DFT results

r2SCAN+rVV10 predicts that a substitutionally disordered alloy of Zn0.889Mg0.111Te in F-43m has a mean separation between nearest-neighbor magnesium and tellurium atoms of 2.75 Å and a mean separation between nearest-neighbor zinc and tellurium atoms of 2.64 Å. r2SCAN+rVV10 predicts that a random alloy of Hf0.75Zr0.25Se3 in P21/m has a mean separation between nearest-neighbor hafnium and selenium atoms of 2.76 Å and a mean separation between nearest-neighbor zirconium and selenium atoms of 2.78 Å. r²SCAN gives a substitutionally disordered alloy of V0.062Ga0.938N in P63mc a mean separation between nearest-neighbor gallium and nitrogen atoms of 1.95 Å and a mean separation between nearest-neighbor vanadium and nitrogen atoms of 1.98 Å. r²SCAN predicts that a substitutionally disordered alloy of Cr0.25W0.75 in Im-3m has an average first-neighbour W–W interatomic distance of 2.70 Å, a mean separation between nearest-neighbor tungsten and chromium atoms of 2.68 Å and an average first-neighbour Cr–Cr interatomic distance of 2.66 Å. r²SCAN predicts that a substitutionally disordered alloy of La3Ir0.75Ta0.25O7 in Cmcm has a mean separation between nearest-neighbor iridium and oxygen atoms of 1.99 Å and a mean separation between nearest-neighbor tantalum and oxygen atoms of 2.00 Å. r2SCAN+U predicts that a substitutionally disordered alloy of Sn0.125Ni0.875O in Fm-3m has a mean separation between nearest-neighbor nickel and oxygen atoms of 2.13 Å and a mean separation between nearest-neighbor tin and oxygen atoms of 2.36 Å. r2SCAN+rVV10 gives a random alloy of AlSb0.636As0.364 in F-43m a mean separation between nearest-neighbor aluminum and antimony atoms of 2.65 Å and a mean separation between nearest-neighbor aluminum and arsenic atoms of 2.49 Å. r²SCAN predicts that a substitutionally disordered alloy of Mn0.762Mg1.238Si in Fm-3m has a mean separation between nearest-neighbor magnesium and silicon atoms of 2.70 Å and a mean separation between nearest-neighbor manganese and silicon atoms of 2.63 Å. r2SCAN+U gives a substitutionally disordered alloy of Mg0.75Ni0.25PdF6 in R-3 a mean separation between nearest-neighbor nickel and fluorine atoms of 1.99 Å and a mean separation between nearest-neighbor magnesium and fluorine atoms of 1.99 Å. r²SCAN gives a substitutionally disordered alloy of ZrPd0.25Ir0.75Ge in Pnma a mean separation between nearest-neighbor iridium and germanium atoms of 2.52 Å and a mean separation between nearest-neighbor palladium and germanium atoms of 2.54 Å. r²SCAN gives a substitutionally disordered alloy of Y3.833Sc2.167WO12 in R-3 a mean separation between nearest-neighbor yttrium and oxygen atoms of 2.28 Å and a mean separation between nearest-neighbor scandium and oxygen atoms of 2.17 Å. r²SCAN predicts that a random alloy of PbZr0.5Hf0.5O3 in Pbam has a mean separation between nearest-neighbor zirconium and oxygen atoms of 2.11 Å and a mean separation between nearest-neighbor hafnium and oxygen atoms of 2.10 Å.